Computed values

| compound | symmetry | functional | formation energy [eV/atom] |
|---|---|---|---|
| lead tin selenide (Pb3SnSe4) | C2/m | PET-MAD-S 1.6 (machine-learned potential) | -0.62 |
| tungsten vanadium silicide (WVSi2) | P-6m2 | DFT (r2SCAN) | -0.13 |